First-principles data

a Si vacancy near the interface of Si3N4 on Si(111), 0.7 Å into the Si from interface 1, at a site bonded to 1 N + 3 Si
functional: HSE
remark: one site in one model; the defect moves or rebonds away from this site; includes a wider rearrangement of the stack; this method missed its lab check; includes rebonding
vertical trap level E$_{T}$ − E$_{V}$(Si) for charge +2 → +1: 1.07 eV
energy gained by relaxing the defect in charge state +1 from the geometry of charge state +2: 0.62 eV
vertical trap level E$_{T}$ − E$_{V}$(Si) for charge +1 → +2: -0.17 eV
energy gained by relaxing the defect in charge state +2 from the geometry of charge state +1: 0.62 eV
configuration coordinate displacement ΔQ for the +2/+1 transition: 4.3 amu^½ Å

interstitial H atom near the interface of a HfSiO$_{4}$ layer on Si(001), 7.9 Å into the Si from interface 2, lower (001) face of Si against HfSiO$_{4}$, bonded to 2 Si at charge +1 and to 1 Si at charge -1
functional: HSE
remark: one site in one model; a metastable level; this method missed its lab check; includes rebonding
vertical trap level E$_{T}$ − E$_{V}$(Si) for charge -1 → 0: 0.30 eV
energy gained by relaxing the defect in charge state 0 from the geometry of charge state -1: 0.43 eV
configuration coordinate displacement ΔQ for the 0/-1 transition: 5.2 amu^½ Å

single Si vacancy in the near-interface region of HfO$_{2}$ on (001)-oriented Si, 4.6 Å into the Si from interface 2, the lower (001) face of Si against HfO2, at a site bonded to 4 Si
functional: HSE
remark: one site in one model; one charge is only metastable; this method missed its lab check; includes rebonding
vertical trap level E$_{T}$ − E$_{V}$(Si) for charge +1 → 0: 0.45 eV
energy gained by relaxing the defect in charge state 0 from the geometry of charge state +1: 0.59 eV
configuration coordinate displacement ΔQ for the +1/0 transition: 15.6 amu^½ Å

single Si vacancy in the near-interface region of Si$_{4}$O$_{5}$N$_{2}$ on (001)-oriented Si, d = 1.0 Å into Si from interface 1, site coordinated by 1 O and 3 Si atoms
functional: HSE
remark: one site in one model; one charge is only metastable; a nearby site is lower; a lower state of another sort isn't counted; this method missed its lab check; includes rebonding
vertical trap level E$_{T}$ − E$_{V}$(Si) for charge -1 → 0: 0.61 eV
energy gained by relaxing the defect in charge state 0 from the geometry of charge state -1: 0.74 eV
configuration coordinate displacement ΔQ for the 0/-1 transition: 4.0 amu^½ Å

extra iron atom in an interstitial position near the (001) Si/SiO$_{2}$ boundary (atomistic model 2), depth 1.5 Å in Si (interface 1), bonded to 4 O in charge state +2 and to 6 Si in charge state -2
functional: HSE
remark: one site in one model; includes a wider rearrangement of the stack; the defect moves or rebonds away from this site; a charge may be bound only by the small cell; its depth differs with its charge; includes rebonding
vertical trap level E$_{T}$ − E$_{V}$(Si) for charge +2 → +1: 0.73 eV
energy gained by relaxing the defect in charge state +1 from the geometry of charge state +2: 0.59 eV
vertical trap level E$_{T}$ − E$_{V}$(Si) for charge +1 → +2: -0.28 eV
energy gained by relaxing the defect in charge state +2 from the geometry of charge state +1: 0.43 eV
configuration coordinate displacement ΔQ for the +2/+1 transition: 5.1 amu^½ Å